[r2SCAN+rVV10] bare Ir(111) slab, Cl atom (bonded to 3 Ir of the surface) of reacted SiHCl3 (split into Cl2Si (on Ir), H (on Ir) and Cl (on Ir)), surface coverage 0.98 nm⁻² (remark: other products may be lower): minimum adsorbate–substrate bond length d(Cl–Ir) = 2.48 Å, max. Cl-Ir bond length (adsorbate-substrate) = 2.49 Å, vertical position with respect to the top non-H surface atom prior to adsorption = 1.9 Å